Calculated properties

We ran r2SCAN on InIr3Sc2 [P-3m1] (remark: metallic, and in good metals electrons carry most of the heat) and found that its B/G is 2.03, its longitudinal sound velocity v_L is 4.89 km/s, its transverse speed of sound is 2.67 km/s, its mean sound speed is 2.97 km/s, its Debye temperature (Θ_D) is 347 K and its theoretical minimum κ_L is 0.88 W m-1 K-1.
When NiCuTl2F6 [P4/mmm] is calculated with r2SCAN+U, the average QTAIM atomic volume of Tl is 23.5 Å³, the average QTAIM atomic volume of Cu is 9.1 Å³, the average QTAIM atomic volume of Ni is 8.5 Å³ and the average QTAIM atomic volume of F is 12.2 Å³.
We ran r2SCAN on Fe4Ni5 [Immm] and found that its spontaneous magnetization is 1.75 T and its spin polarization ratio at the Fermi level is -63 %.
When Tl2RbBSe3 [P21/m] is calculated with r2SCAN+rVV10, the E_hull is 5 meV/atom, the cohesive energy is 3.48 eV per atom, the crystallographic density D_x is 6.19 g/cm³ and the formation energy E_f calculated with spin–orbit coupling (SOC) is -0.592 eV per atom.
We ran HSE06 on MgBa3Ge2O8 [P-3] and found that its calculated min. direct gap is 5.79 eV and its calculated electronic band gap E_g with SOC included is 5.74 eV.
When PdRh4Zr5 [P4/mmm] is calculated with r2SCAN, the real relative permittivity (n² − k²) at 633 nm is -5.2 and the imaginary dielectric function ε_2(633 nm) is 8.7.
We ran r2SCAN on InZnY [P-6m2] and found that its number of 5p electrons per indium atom in filled states is 2.8 and its In 5p-band center vs. E_F (occupied states) is -2.40 eV.
When ordered Hf1.5Zr0.5Pt [P4mm] is calculated with r2SCAN, the C_abs/V of a small sphere in water (400–700 nm) is 14 μm²/μm³ and the C_abs/V of a small sphere in water (700–1350 nm) is 5.0 μm²/μm³.
We ran r2SCAN on NpCa3Na2O6 [C2/m] and found that its electron effective mass at 7° from [101] is 25 m₀ and its electron mass parallel to the b-axis is 43 m₀.
When AuCuPd2 [P4/mmm] is calculated with r2SCAN, the ⟨q_Bader⟩(Pd) is -0.10 e, the ⟨q_Bader⟩(Cu) is 0.27 e and the ⟨q_Bader⟩(Au) is -0.08 e.
We ran r2SCAN on monoclinic double perovskite strontium gadolinium tantalate and found that its E_f is -3.42 eV per atom.
When PaAgTl2S4 [P2/m] is calculated with r2SCAN+rVV10, the number of 5f electrons per protactinium atom in filled states is 1.7, the centre of gravity of the occupied Pa 5f states with respect to the top of the valence band is -1.80 eV, the number of 3p electrons per sulfur atom in filled states is 4.5 and the centre of gravity of the occupied S 3p states with respect to the top of the valence band is -2.78 eV.